Crystal; Symmetry; Theory; Result
Ta2TiSi; Cmcm, orthorhombic; r²SCAN; ρλ along the worst axis 25.0 ×10⁻¹⁶ Ω m²
Ti2MnCu; Fm-3m; r²SCAN; "absorption cross section per unit volume of a small sphere in water from 400 to 700 nm 11 μm²/μm³; absorption cross section per unit volume of a small sphere in water from 700 to 1350 nm 4.0 μm²/μm³"
Tl3Mn2Cl2F5; I4/mmm; r2SCAN+U+rVV10; "density-of-states mass of conduction electrons 0.63 m_e; conduction-band effective DOS at 300 K 1.3e+19 cm^-3; energy offset of the next same-spin conduction band 1.36 eV; hole effective mass 0.84 m_e; hole DOS mass m_dh 3.0 m_e; effective density of states at the valence band edge at 300 K 1.3e+20 cm^-3"
PtMnSi; Pnma, orthorhombic; r²SCAN; "Pt–Si nearest-neighbor distance 2.35 Å; Mn–Si nearest-neighbor distance 2.59 Å"